DFT results

Calculations on monoclinic FrSeO2Cl (No. 11) with r2SCAN+rVV10 yield an electron mass parallel to the a-axis of 0.24 m₀, an electron mass parallel to the b-axis of 3.7 m₀ and a me* (⊥ ab) of 15 m₀.
With r2SCAN+rVV10, we obtain for C12H18O4 (Cc) an electron mass parallel to the b-axis of 14 m₀, an electron mass in a direction 5° away from the perpendicular to the b–c plane of 18 m₀ and an electron m* at 5° relative to the c axis of 30 m₀.
Calculations on Rb2NaGaAs2 (Ibam) with r2SCAN+rVV10 yield a c-axis electron effective mass of 0.15 m₀, an electron mass parallel to the a-axis of 0.16 m₀ and an electron mass parallel to the b-axis of 0.18 m₀.
With DFT-r2SCAN, we obtain for monoclinic silver diphosphide (No. 14) a conduction-band effective mass at 4° from the normal to the (001) plane of 0.44 m₀, an electron mass parallel to the b-axis of 0.44 m₀ and an electron effective mass in a direction tilted 4 degrees from the a axis of 0.49 m₀.
With r2SCAN+rVV10, we obtain for monoclinic C15H12ClN3O5 (No. 4) an electron mass parallel to the a-axis of 1.6 m₀ and an electron mass parallel to the b-axis of 5.1 m₀.
Calculations on orthorhombic LiYUSe4 (No. 74) with r2SCAN+rVV10 yield a c-axis electron effective mass of 3.6 m₀, an electron mass parallel to the b-axis of 4.5 m₀ and an electron mass parallel to the a-axis of 7.0 m₀.
Calculations on C12H6Br4 (C2/c) with r2SCAN+rVV10 yield a c-axis electron effective mass of 0.87 m₀, an electron mass parallel to the b-axis of 2.0 m₀ and an effective mass of electrons normal to the (100) plane of 39 m₀.
With DFT-r2SCAN, we obtain for Ag2BiSbS4 (Imma) an electron mass parallel to the a-axis of 0.24 m₀, a c-axis electron effective mass of 0.30 m₀ and an electron mass parallel to the b-axis of 0.35 m₀.
With r2SCAN+U, we obtain for monoclinic Na3TiV3O8 (No. 12) an electron effective mass in a direction tilted 11 degrees from the a axis of 1.8 m₀, an electron mass parallel to the b-axis of 2.4 m₀ and a conduction-band effective mass at 11° from the normal to the (001) plane of 5.7 m₀.
With DFT-r2SCAN, we obtain for triclinic AuGe12Si16P3 (No. 1) a [011]-direction electron mass of 0.15 m₀, an effective electron mass at 29° to the [11−1] direction of 0.71 m₀ and an effective electron mass at 13° to the [1−11] direction of 1.1 m₀.
With r2SCAN+rVV10, we obtain for orthorhombic Na3PaSe4 (No. 65) a c-axis electron effective mass of 4.0 m₀ and an electron mass parallel to the a-axis of 14 m₀.
With DFT-r2SCAN, we obtain for Sr2P2TeO9 (P-1) an effective electron mass at 16° to the [1−10] direction of 0.96 m₀, an effective electron mass at 11° to the [110] direction of 1.7 m₀ and a me* (⊥ ab) of 31 m₀.
Calculations on triclinic C22H18N4O6 (No. 2) with r2SCAN+rVV10 yield an effective electron mass at 17° to the [1−1−1] direction of 1.9 m₀, an effective electron mass at 18° to the [110] direction of 2.8 m₀ and an effective electron mass at 20° to the [101] direction of 5.2 m₀.
Calculations on monoclinic Rb6HCl5 (No. 12) with r2SCAN+rVV10 yield an effective electron mass at 5° to the [10−1] direction of 1.0 m₀, an effective electron mass at 5° to the [101] direction of 1.0 m₀ and an electron mass parallel to the b-axis of 1.1 m₀.
With r2SCAN+U, we obtain for monoclinic BeMnSi2O6 (No. 15) an electron mass parallel to the b-axis of 0.50 m₀, a conduction-band effective mass at 5° from the normal to the (001) plane of 0.52 m₀ and an electron effective mass in a direction tilted 5 degrees from the a axis of 0.56 m₀.
Calculations on RbSb (P212121) with r2SCAN+rVV10 yield an electron mass parallel to the a-axis of 0.25 m₀, a c-axis electron effective mass of 0.64 m₀ and an electron mass parallel to the b-axis of 1.1 m₀.